Computed values

[HISS] alpha-quartz O2Si, B in an interstitial position (B_i), M_tot = 0 μ_B at q = -1, M_tot = 1 μ_B at q = -2, metastable state at q = -2 (remark: this method missed its lab check): trap level Et − Ev (−1/−2) = 8.37 eV, trap depth Ec − Et (−1/−2) = 0.61 eV